Calculated properties

Compound; Symmetry; Method; Conduction-band density-of-states effective mass [m_0]; Electron effective density of states (Nc) at room temperature [cm⁻³]; gap to the next-higher conduction band [eV]; mh [m_0]; Density of states effective mass of holes [m_0]; Nv at room temperature [cm⁻³]
C24H20N4; I-42m, no. 121; r²SCAN+rVV10; 8.3; 6e+20; 0.00; 28; 17; 1.7e+21